At the DFT (r2SCAN) level, triclinic AlRaSi5O2N7(001) in P1 shows a surface energy per unit area of 1.83 J m-2.

According to DFT (r2SCAN), hexagonal GaMn6ScGe5(10-10) in P-6m2 has a surface energy per unit area of 1.40 J m-2.

At the DFT (r2SCAN) level, orthorhombic Co5Fe3(110) in Cmmm shows a surface energy per unit area of 2.77 J m-2.

At the r2SCAN+rVV10 level, monoclinic GeSbSe(100) in C2/m shows a surface energy per unit area of 0.19 J m-2.

At the DFT (r2SCAN) level, the (110) surface of LiPtAl2 in Fm-3m shows a surface energy per unit area of 1.28 J m-2.

According to DFT (r2SCAN), the (041) surface of Mn3Al2B2 in Cmmm has a surface energy per unit area of 1.89 J m-2.

At the DFT (r2SCAN) level, orthorhombic Ga6Cr2Zr3(101) in Pmmn shows a surface energy per unit area of 1.61 J m-2.

At the DFT-PBEsol level, the (150) surface of TaB in Cmcm shows a surface energy per unit area of 3.91 J m-2.

At the DFT (r2SCAN) level, tetragonal CuHfSiAs(102) in P4/nmm shows a surface energy per unit area of 1.36 J m-2.

At the DFT (r2SCAN) level, orthorhombic LiH2AsO4(100) in Pna21 shows a surface energy per unit area of 0.42 J m-2.

According to DFT (r2SCAN), orthorhombic Ga5Ni3Zr2(010) in Cmc21 (NSP calculation) has a surface energy per unit area of 1.48 J m-2.

At the DFT (r2SCAN) level, triclinic WTa3Ti2(10-3) in P-1 shows a surface energy per unit area of 2.48 J m-2.

According to DFT (r2SCAN), the (10-14) surface of LiFe6Ge5 in R-3m has a surface energy per unit area of 1.36 J m-2.

At the DFT (r2SCAN) level, cubic PtMg(110) in P213 shows a surface energy per unit area of 1.37 J m-2.

At the DFT (r2SCAN) level, orthorhombic GaAu(110) in Pnma shows a surface energy per unit area of 0.84 J m-2.

At the DFT (r2SCAN) level, tetragonal SnAg2CaS4(001) in P-42m (remark: may be polar) shows a surface energy per unit area of 0.88 J m-2.

According to DFT (r2SCAN), half-Heusler PtMgSb(331) has a surface energy per unit area of 0.99 J m-2.

According to DFT (r2SCAN), monoclinic NiHo6Se5(131) in C2/m (NSP calculation) has a surface energy per unit area of 0.77 J m-2.

At the DFT (r2SCAN) level, cubic ScTl2NaF6(110) in Fm-3m shows a surface energy per unit area of 0.36 J m-2.

At the DFT (r2SCAN) level, fergusonite NbYO4(010) in C2/c shows a surface energy per unit area of 0.80 J m-2.

According to r2SCAN+rVV10, orthorhombic Rb2S3(112) in Cmc21 has a surface energy per unit area of 0.32 J m-2.

According to DFT (r2SCAN), tetragonal CdMgTe2(112) in P-4m2 has a surface energy per unit area of 0.33 J m-2.

At the r2SCAN+rVV10 level, rhombohedral SrNaBr3(10-17) in R-3 shows a surface energy per unit area of 0.25 J m-2.

At the DFT (r2SCAN) level, orthorhombic Al2CaSe2S2(100) in Ama2 (remark: may be polar) shows a surface energy per unit area of 1.18 J m-2.